Calculated properties

| Compound | Method | γ_surf [J m⁻²] | Surface-clearing potential [eV] | Distance in μ from phase coexistence [eV] | E_segr [eV] |
|---|---|---|---|---|---|
| germanium in silicon (001) strained by −3% and exposed to antimony at Δμ = −0.32 eV | LDA | 0.831 | -0.830 | 0.51 | -0.0532 |